{"formula": "m-HfO₂", "case": "nearest-neighbor N_O–In_Hf pair, charge -1, spin 1/2, on the O site with 3 Hf at a mean 2.08 Å, about C1 symmetry, nucleus: O with 4 Hf at 2.14 to 2.26 Å, 2.99 Å from the atom with the most spin", "xc": "DD-PBE0 on HSE06 geometries", "remark": "this charge is never the stable one", "¹⁷O A_iso [MHz]": -4.74, "anisotropic ¹⁷O hyperfine coupling constant b (A∥ = a + 2b) [MHz]": -2.28, "Voronoi spin population of the atom [electrons]": 0.014}
{"formula": "monoclinic ZrO₂", "sg": "P2₁/c", "case": "nearest-neighbor Ta_Zr–Ga_Zr pair, charge +1, spin 1/2, about C1 symmetry, nucleus: O with 1 Ga at 2.15 Å and 2 Zr at 2.27 to 2.30 Å, with the most spin", "xc": "r2SCAN on HSE06 geometries", "remark": "a lower, rearranged state exists; in a test radical the isotropic part was over 25% off the all-electron value", "¹⁷O A_iso [MHz]": -95.5, "anisotropic ¹⁷O hyperfine coupling constant b (A∥ = a + 2b) [MHz]": -118}
{"formula": "theta-Al2O3", "sg": "C2/m", "case": "Si on Al's site next to a vacancy of O, charge 0, spin 1/2, on the Al site with 4 O at a mean 1.77 Å and the O site with 3 Al at a mean 1.79 Å, about C1 symmetry, nucleus: O with 4 Al at 1.79 to 2.01 Å, 2.01 Å from the atom with the most spin", "xc": "r2SCAN on HSE06 geometries", "remark": "in a test radical the isotropic part was over 25% off the all-electron value", "¹⁷O A_iso [MHz]": -53.4, "anisotropic ¹⁷O hyperfine coupling constant b (A∥ = a + 2b) [MHz]": -5.47}